1. Ba2Cu5Si4 in C2/m: r2SCAN unscreened Drude plasma energy 3.21 eV, lowest unscreened intraband plasma energy over electric-field directions 2.71 eV, energy of the lowest plasmon mode 12.28 eV, αs (opaque sample) 50 %, daylight transmittance of a 10 nm film 31 %, width of the energy range where the principal components of Re ε differ in sign 0.00 eV
2. Hf2Zn2In in P4/mbm: r2SCAN unscreened Drude plasma energy 3.28 eV, lowest unscreened intraband plasma energy over electric-field directions 2.99 eV, energy of the lowest plasmon mode 14.83 eV, αs (opaque sample) 47 %, daylight transmittance of a 10 nm film 23 %, width of the energy range where the principal components of Re ε differ in sign 0.00 eV
3. MnZrC in P-62m, no. 189: r2SCAN unscreened Drude plasma energy 2.57 eV, lowest unscreened intraband plasma energy over electric-field directions 1.87 eV, energy of the lowest plasmon mode 19.74 eV, αs (opaque sample) 48 %, daylight transmittance of a 10 nm film 20 %, width of the energy range where the principal components of Re ε differ in sign 0.00 eV
4. La4IrPtI2 in P2/m: r²SCAN+rVV10 unscreened Drude plasma energy 2.49 eV, lowest unscreened intraband plasma energy over electric-field directions 1.20 eV, energy of the lowest plasmon mode 9.87 eV, αs (opaque sample) 59 %, daylight transmittance of a 10 nm film 55 %, width of the energy range where the principal components of Re ε differ in sign 0.00 eV
5. GaPd7 in Fm-3m, no. 225: r2SCAN unscreened Drude plasma energy 4.37 eV, energy of the lowest plasmon mode 22.61 eV, −ε1/ε2 at 633 nm 0.79, αs (opaque sample) 28 %, daylight transmittance of a 10 nm film 25 %, average interband dielectric loss factor ε″ over the 800–2500 nm band 71
6. Pt2MgY in P4/mmm, no. 123: r2SCAN unscreened Drude plasma energy 6.52 eV, lowest unscreened intraband plasma energy over electric-field directions 5.80 eV, energy of the lowest plasmon mode 12.40 eV, −ε1/ε2 at 633 nm 1.4, αs (opaque sample) 27 %, daylight transmittance of a 10 nm film 41 %
7. In2PdLi in Fm-3m, no. 225: r2SCAN unscreened Drude plasma energy 7.05 eV, energy of the lowest plasmon mode 12.00 eV, αs (opaque sample) 32 %, daylight transmittance of a 10 nm film 20 %, average interband dielectric loss factor ε″ over the 800–2500 nm band 19
8. Ir2La2Te in P63/mmc, no. 194: r²SCAN+rVV10 unscreened Drude plasma energy 1.68 eV, energy of the lowest plasmon mode 13.05 eV, interband transition threshold 0.56 eV, αs (opaque sample) 53 %, daylight transmittance of a 10 nm film 26 %, width of the energy range where the principal components of Re ε differ in sign 0.02 eV
9. SrRh3Cu2 in P6/mmm: r2SCAN unscreened Drude plasma energy 3.71 eV, lowest unscreened intraband plasma energy over electric-field directions 2.73 eV, energy of the lowest plasmon mode 9.19 eV, −ε1/ε2 at 633 nm 0.57, αs (opaque sample) 31 %, daylight transmittance of a 10 nm film 21 %
10. CaAg6Ge2 in P4/mmm: r2SCAN unscreened Drude plasma energy 5.47 eV, lowest unscreened intraband plasma energy over electric-field directions 5.35 eV, energy of the lowest plasmon mode 10.39 eV, −ε1/ε2 at 633 nm 0.60, αs (opaque sample) 34 %, daylight transmittance of a 10 nm film 29 %
11. Y2Ir4ZnSn3 in P-4m2: r2SCAN unscreened Drude plasma energy 3.82 eV, lowest unscreened intraband plasma energy over electric-field directions 3.06 eV, energy of the lowest plasmon mode 14.28 eV, αs (opaque sample) 44 %, daylight transmittance of a 10 nm film 26 %, width of the energy range where the principal components of Re ε differ in sign 0.00 eV
12. Ag2Mg10Sr in Fmmm, no. 69: r2SCAN unscreened Drude plasma energy 5.17 eV, lowest unscreened intraband plasma energy over electric-field directions 4.93 eV, energy of the lowest plasmon mode 10.02 eV, −ε1/ε2 at 633 nm 1.4, αs (opaque sample) 19 %, daylight transmittance of a 10 nm film 27 %